Calculated properties

Calculations on Hg2ZnSe3 in C2, no. 5 with r2SCAN+D3(BJ) yield a hole mass (harmonic mean over directions) of 1.058 m_e.
Calculations on Hf3GeO8 in P2/m, no. 10 (at a pressure of 3 GPa) with LAK yield a hole mass (harmonic mean over directions) of 1.906 m_e.
With DFT-PBEsol, we obtain for MgCd2ZnS4 in P3m1, no. 156 a hole mass (harmonic mean over directions) of 0.443 m_e, a shear modulus (Hill average) of 19.48 GPa, a Young's modulus (Hill average) of 52.97 GPa, an elastic constant C11 of 88.22 GPa and an elastic constant C12 of 50.66 GPa.
With GLLB-SC, we obtain for MgZnO2 in R-3m, no. 166 a hole mass (harmonic mean over directions) of 1.403 m_e.
With DFT (LDA), we obtain for Mo4Se5S3 in Cm, no. 8 (uniaxially strained by -0.5% along [010]) a hole mass (harmonic mean over directions) of 0.909 m_e, an energy relative to the unstrained cell of 0.281 meV/atom and a uniaxial stress, positive in tension of -0.973 GPa.
Calculations on a sheet of Al4TeSe2S (+4% uniaxial strain in its plane, at right angles to a shortest lattice vector, other dimensions held) with DFT-PBEsol yield a hole mass (harmonic mean over directions) of 0.238 m_e, an energy relative to the unstrained cell of 9.932 meV/atom and a uniaxial stress, positive in tension of 2.590 N/m.
Calculations on BaSrCaMgSi2O8 in P3m1 (+1.5% uniaxial strain along [0001]) with DFT-PBE (remark: doubtful) yield a hole mass (harmonic mean over directions) of 2.872 m_e.
With DFT-PBE, we obtain for alpha-cesium antimony chloride in P321, no. 150 (-2.25% biaxial (11-20) strain at constant perpendicular cell length) a hole mass (harmonic mean over directions) of 0.928 m_e, an energy relative to the unstrained cell of 3.387 meV/atom and a mean in-plane stress, positive in tension of -0.597 GPa.